## KLaHf2O6 (I-42m), neutral La-on-Hf antisite, 40-atom cell, from the pure elements
DFT (LDA) results
remark: doubtful: it includes the strain energy of another functional's geometry
defect formation energy: 4.84 eV